DFT results

Crystal, System, Functional, Remark, ¹¹⁵In quadrupolar coupling constant C_Q [MHz], Quadrupole asymmetry parameter η
amorphous InGaZnO4 (cooled at 3 K/ps), "In atom (with a share of the trapped electrons; neighbours O at 2.11, 2.21 and 2.39 Å; nearest metal Ga at 2.97 Å; 1.5 Å from the defect) at an O vacancy (charge 0; the missing O was bonded to 1 In, 1 Ga and 2 Zn; nearest metals In at 1.5 Å, Ga at 1.8 Å, Zn at 2.2 Å, Zn at 2.7 Å and Ga at 3.5 Å)", r²SCAN, "such values missed their lab check, which had only other elements; a learned potential made the glass; includes a lasting rearrangement of the glass", -471, 0.43